According to GGA-PBEsol, orthorhombic Ir$_{2}$W [#63] (using the WNi$_{2}$ cell parameters) has an e-ph coupling constant of 0.304 and a mean free path l$_{e}$ of conduction electrons at 300 K of 11.22 nm.
At the r2SCAN meta-GGA level, cubic CoMgRuTa [#216] (remark: doubtful) shows an e-ph coupling constant of 0.038 and a mean free path l$_{e}$ of conduction electrons at 300 K of 53.94 nm.
At the r2SCAN meta-GGA level, orthorhombic C$_{2}$N$_{4}$NbV$_{5}$ [#38] shows an e-ph coupling constant of 0.427 and a mean free path l$_{e}$ of conduction electrons at 300 K of 5.346 nm.
According to r2SCAN meta-GGA, cubic Cu$_{4}$HfRu [#216] has an e-ph coupling constant of 0.389 and a mean free path l$_{e}$ of conduction electrons at 300 K of 2.769 nm.
At the r2SCAN meta-GGA level, orthorhombic AuTiZr [#74] (remark: doubtful) shows an e-ph coupling constant of 1.177 and a mean free path l$_{e}$ of conduction electrons at 300 K of 1.101 nm.
According to GGA-PBEsol, InAuNiSn [P3m1] (+1.5% biaxial strain in the (11-20) plane, other dimensions held) has an e-ph coupling constant of 0.404 and a mean free path l$_{e}$ of conduction electrons at 300 K of 10.48 nm.
At the r2SCAN meta-GGA level, MoAl5 [P-62m] (remark: doubtful: two programs disagree under PBEsol) shows an e-ph coupling constant of 0.497.
According to r2SCAN meta-GGA, orthorhombic La$_{2}$Pd$_{2}$Sn [#71] has an e-ph coupling constant of 0.260 and a mean free path l$_{e}$ of conduction electrons at 300 K of 8.671 nm.
According to GGA-PBEsol, orthorhombic SnTi$_{3}$ [#59] has an e-ph coupling constant of 0.718 and a mean free path l$_{e}$ of conduction electrons at 300 K of 1.540 nm.
According to r2SCAN meta-GGA, MgZrAuAg [F-43m] has an e-ph coupling constant of 0.367 and a mean free path l$_{e}$ of conduction electrons at 300 K of 6.890 nm.
According to GGA-PBEsol, beta1-trinickel silicide (remark: doubtful) has an e-ph coupling constant of 0.108 and a mean free path l$_{e}$ of conduction electrons at 300 K of 10.91 nm.
At the r2SCAN meta-GGA level, monoclinic CLa$_{4}$S$_{2}$Se [#10] (using the Y$_{4}$CSeS$_{2}$ cell parameters) shows an e-ph coupling constant of 0.391 and a mean free path l$_{e}$ of conduction electrons at 300 K of 7.263 nm.